First-principles data

We ran HSE06 on r2SCAN geometries on an H atom (neighbours Zn at 1.76 Å (which has 4 O); nearest O at 2.40 and 2.43 Å) with the most spin in its sphere at interstitial H (charge 0; as H on metal; nearest metals Zn at 1.8 Å, Zn at 2.4 Å, Ga at 2.4 Å, In at 2.5 Å and In at 2.9 Å) in amorphous-phase InGaZnO4 (remark: a learned potential made the glass; this form is never the stable one in HSE06) and found that its atomic s spin population ρs in the PAW sphere is 0.265 electrons.